Ti5Sn3As in P63/mcm, 119Sn Mössbauer spectrum
functional: r2SCAN
isomer shift against CaSnO3 or SnO2 (Sn): 1.71 mm/s
quadrupole splitting (Sn): 1.09 mm/s
field gradient Vzz (Sn): -11.6 ×10²¹ V/m²
field gradient's asymmetry (Sn): 0.91

C16H11OCl in P1
functional: r²SCAN+rVV10
field gradient Vzz (O): -15.8 ×10²¹ V/m²
field gradient's asymmetry (O): 0.09
quadrupole coupling size (O): 9.79 MHz
highest NQR line (O): 2.93 MHz
field gradient Vzz (Cl): 34.4 ×10²¹ V/m²
field gradient's asymmetry (Cl): 0.12